{"compound": "Al2TaNbO8", "space_group": "Cm", "method": "LDA", "remark": "doubtful: it includes the strain energy of another functional's geometry", "energy of mixing from AlTaO4 and AlNbO4 in the Cmc21 structure [meV/atom]": 0.600}